Computed values

gaseous MnF3⁻, sextet, anion of: manganese trifluoride; ωB97X-D3(BJ); Mn-F distance (center to ligand) 1.923 Å; F-Mn-F angle 120 degrees